Computed values

| Crystal | Space group | System | Theory | Remark | Net magnetic moment [μB/atom] |
|---|---|---|---|---|---|
| Ni-Cu compound NiCu | Pmmn, orthorhombic | - | DFT (PBEsol) | - | 0.14 |
| Sr2ScReO6 (strontium scandium rhenium oxide) | Fm-3m, cubic | (001)-plane biaxial strain: +1.5% | optB86b-vdW | doubtful | 0.08 |
| CsCrFe4O7 | Cmc21 | - | r2SCAN meta-GGA | - | 0.23 |
| Mn-Co-Pd-Ni compound MnCoPd3Ni3 | P-4m2, tetragonal | (001)-plane biaxial strain: -2% | DFT (PBE) | - | 1.10 |
| Na2CrV2O8 (sodium chromium vanadium oxide) | Pba2, orthorhombic | - | r2SCAN meta-GGA | - | 0.15 |
| Fe-Co compound FeCo3 | Pmmm, orthorhombic | uniaxially strained by -2% along [010] | DFT (PBEsol) | - | 1.79 |
| MnNiP2S6 | C2 | -3.6% biaxial strain in the (001) plane, other dimensions held | rev-vdW-DF2 | - | 0.30 |
| CrTi2HfN4 (chromium titanium hafnium nitride) | Pmmm, orthorhombic | (001)-plane biaxial strain: +2% | DFT (PBEsol) | - | 0.23 |
| CuMnO2 | P-1 | +1.2% biaxial strain in the (100) plane | DFT (PBEsol) | - | 0.00 |
| MnCd3As2I2 | P3m1, trigonal | ferromagnetic | r2SCAN meta-GGA | - | 0.62 |
| GdRuNiSi2 | I-4m2 | +2.25% uniaxial strain along [001] | r2SCAN meta-GGA | - | 1.45 |
| NdGeSi | Imma, orthorhombic | (001)-plane biaxial strain: -3% | r2SCAN meta-GGA | - | 1.12 |